Crystal & Space group & Method & Formation enthalpy [eV atom⁻¹] \\
\hline
CuSe2O5 & P21/c & r2SCAN+U & -0.87 \\